Computed values

initially bare Ir(111), after adsorbing 11.8 S per nm², 0.76 nm² cell
functional: r2SCAN+rVV10
remark: a rebuilt layer, which a real surface needn't reach; from a provisional projection
initial-state average ICOHP of the back bonds to Ir left unbroken, for surface Ir that gains 1 added S neighbors: -1.50 eV
final-state average ICOHP of the unbroken back bonds to Ir of surface Ir atoms having 1 added S neighbours: -1.42 eV